Calculated properties

At the HSE06 level, the (11$\bar{2}$0) face of CGe$_{8}$Sn (R3m, rhombohedral) (7.9 Å film) shows an ionization potential of 4.67 eV.

At the r²SCAN level, the (1 0 0) face of theta-Al$_{2}$O$_{3}$ (11.5 Å film) shows an ionization potential of 7.22 eV.

According to r2SCAN+D3(BJ), a S atom occupying a Br lattice site (S$_\text{Br}$) in a sheet of Br$_{2}$SeSr$_{2}$ (1 in 14) (remark: doubtful) has an ionization potential of 6.93 eV.

According to LDA, the (0 1 0) face of HOSY (P2$_{1}$/m, monoclinic) (9.7 Å film) has an ionization potential of 5.09 eV.

According to PBEsol, the (11$\bar{2}$0) face of Cd$_{2}$MgSe$_{5}$Zn$_{2}$ (R3m, rhombohedral) (6.2 Å film) has an ionization potential of 5.70 eV.

At the r2SCAN+D3(BJ) level, a two-dimensional structure of Br$_{6}$Li$_{2}$U (P$\bar{3}$1c, trigonal) (1 layer) (remark: not the ground state) shows an ionization potential of 6.26 eV.

According to r2SCAN+D3(BJ), a two-dimensional structure of AsAuTe (Pca2$_{1}$, orthorhombic) (1 layer) has an ionization potential of 4.87 eV.

At the r2SCAN+rVV10 level, the (11$\bar{2}$0) face of Lu$_{2}$MgO$_{6}$Ti (R$\bar{3}$, rhombohedral) (10.9 Å film) shows an ionization potential of 6.39 eV.